Simulation summary

compound; symmetry; method; result
SnGaO2F; P4mm, no. 99; DFT (r2SCAN); "nearest-neighbour bond length d(Ga–F) 1.82 Å; nearest-neighbour bond length d(Ga–O) 1.96 Å; nearest-neighbour bond length d(Sn–O) 2.27 Å"
AlPt5Fe2; Pbam, no. 55; DFT (r2SCAN); "nearest-neighbour bond length d(Pt–Al) 2.55 Å; nearest-neighbour bond length d(Fe–Pt) 2.64 Å"
SnNi2Ti2; Cmmm, no. 65; DFT (r2SCAN); "distance between nearest nickel atoms 2.38 Å; nearest-neighbour bond length d(Ni–Sn) 2.52 Å; nearest-neighbour bond length d(Ti–Ni) 2.55 Å"
InPdRh2Sc4; R-3m, no. 166; DFT (r2SCAN); "nearest-neighbour bond length d(Sc–Pd) 2.74 Å; nearest-neighbour bond length d(Sc–Rh) 2.79 Å; nearest-neighbour bond length d(Sc–In) 2.92 Å"
BeLi2B2O5; C2/c, no. 15; DFT (r2SCAN); "nearest-neighbour bond length d(B–O) 1.35 Å; nearest-neighbour bond length d(Be–O) 1.64 Å; nearest-neighbour bond length d(Li–O) 1.93 Å"
AuCu2Pd; Pmmn, no. 59; DFT (r2SCAN); "nearest-neighbour bond length d(Cu–Au) 2.61 Å; nearest-neighbour bond length d(Pd–Cu) 2.61 Å"
PbCdMn2F8; Cmmm; r²SCAN+U; "nearest-neighbour bond length d(Mn–F) 2.08 Å; nearest-neighbour bond length d(Cd–F) 2.22 Å; nearest-neighbour bond length d(Pb–F) 2.40 Å"
KTlBeCl4; P21/m; r²SCAN+rVV10; "nearest-neighbour bond length d(Be–Cl) 2.01 Å; nearest-neighbour bond length d(K–Cl) 3.05 Å; nearest-neighbour bond length d(Tl–Cl) 3.22 Å"
ZnAuTi6; Pm-3, no. 200; DFT (r2SCAN); "distance between nearest titanium atoms 2.53 Å; nearest-neighbour bond length d(Ti–Au) 2.83 Å; nearest-neighbour bond length d(Ti–Zn) 2.83 Å"
AlMnBa2S5; Cmc21, no. 36; r²SCAN+rVV10; "nearest-neighbour bond length d(Al–S) 2.20 Å; nearest-neighbour bond length d(Mn–S) 2.29 Å; nearest-neighbour bond length d(Ba–S) 3.07 Å"
Sc3O4I; Cmcm, no. 63; DFT (r2SCAN); "nearest-neighbour bond length d(Sc–O) 2.06 Å; nearest-neighbour bond length d(Sc–I) 3.16 Å"
RbTl2CrCl6; P21/c; r²SCAN+U+rVV10; "nearest-neighbour bond length d(Cr–Cl) 2.36 Å; nearest-neighbour bond length d(Tl–Cl) 3.09 Å; nearest-neighbour bond length d(Rb–Cl) 3.15 Å"
NaBa3O2; Cmcm; r²SCAN+rVV10; "nearest-neighbour bond length d(Ba–O) 2.41 Å; nearest-neighbour bond length d(Na–Ba) 4.31 Å"
Pd6Y2Si; R-3m, no. 166; DFT (r2SCAN); "nearest-neighbour bond length d(Pd–Si) 2.37 Å; nearest-neighbour bond length d(Y–Pd) 2.91 Å"
BaAcAg4; P6/mmm; DFT (r2SCAN); "distance between nearest silver atoms 2.80 Å; nearest-neighbour bond length d(Ac–Ag) 3.39 Å; nearest-neighbour bond length d(Ba–Ag) 3.62 Å"
Cu4Tm3Ge4; Immm, no. 71; DFT (r2SCAN); "nearest-neighbour bond length d(Cu–Ge) 2.45 Å; nearest-neighbour bond length d(Tm–Ge) 2.89 Å"
CoFr4O3; P-1, no. 2; r²SCAN+U+rVV10; "nearest-neighbour bond length d(Co–O) 1.82 Å; nearest-neighbour bond length d(Fr–O) 2.90 Å"
CuNaKP2O7; P21/c, no. 14; DFT (r2SCAN); "nearest-neighbour bond length d(P–O) 1.49 Å; nearest-neighbour bond length d(Cu–O) 1.93 Å; nearest-neighbour bond length d(Na–O) 2.28 Å; nearest-neighbour bond length d(K–O) 2.70 Å"
Ca2ZnIn; P4/mmm; DFT (r2SCAN); "nearest-neighbour bond length d(Ca–In) 3.26 Å; nearest-neighbour bond length d(Ca–Zn) 3.26 Å"
CrNa2Br4; C2/m, no. 12; r²SCAN+U+rVV10; "nearest-neighbour bond length d(Cr–Br) 2.57 Å; nearest-neighbour bond length d(Na–Br) 2.88 Å"
HoTl3I6; C2, no. 5; r²SCAN+rVV10; "nearest-neighbour bond length d(Ho–I) 3.01 Å; nearest-neighbour bond length d(Tl–I) 3.38 Å"
CsNiPdF6; C2; r²SCAN+U; "nearest-neighbour bond length d(Ni–F) 1.96 Å; nearest-neighbour bond length d(Pd–F) 1.97 Å; nearest-neighbour bond length d(Cs–F) 2.94 Å"
NpTb2N4; Pbam, no. 55; DFT (r2SCAN); "nearest-neighbour bond length d(Np–N) 2.02 Å; nearest-neighbour bond length d(Tb–N) 2.34 Å"
InHF4; C2/c, no. 15; r²SCAN+rVV10; "nearest-neighbour bond length d(H–F) 1.14 Å; nearest-neighbour bond length d(In–F) 2.07 Å"
Mg4CsSbAs2; P4/mmm, no. 123; r²SCAN+rVV10; "nearest-neighbour bond length d(Mg–As) 2.63 Å; nearest-neighbour bond length d(Mg–Sb) 2.93 Å; nearest-neighbour bond length d(Cs–As) 3.97 Å"
SnCa3; P63/m, no. 176; DFT (r2SCAN); nearest-neighbour bond length d(Ca–Sn) 3.33 Å
BiY5Se4; C2/m, no. 12; r²SCAN+rVV10; "nearest-neighbour bond length d(Y–Se) 2.85 Å; nearest-neighbour bond length d(Y–Bi) 3.05 Å"
RhYLa2; Cmcm, no. 63; DFT (r2SCAN); "nearest-neighbour bond length d(La–Rh) 2.88 Å; nearest-neighbour bond length d(Y–Rh) 2.94 Å"
Al4AuNi5; P4/mmm, no. 123; DFT (r2SCAN); "nearest-neighbour bond length d(Ni–Al) 2.43 Å; nearest-neighbour bond length d(Ni–Au) 2.68 Å"
Zn16PtZr2; R3m, no. 160; DFT (r2SCAN); "distance between nearest zinc atoms 2.46 Å; nearest-neighbour bond length d(Pt–Zn) 2.63 Å; nearest-neighbour bond length d(Zr–Pt) 2.96 Å; nearest-neighbour bond length d(Zr–Zn) 2.97 Å"
In2AuPd2; P4/mbm, no. 127; DFT (r2SCAN); "nearest-neighbour bond length d(Pd–In) 2.67 Å; nearest-neighbour bond length d(Pd–Au) 2.86 Å"
ZnAuTi; P-62m, no. 189; DFT (r2SCAN); "nearest-neighbour bond length d(Au–Zn) 2.64 Å; nearest-neighbour bond length d(Ti–Au) 2.78 Å"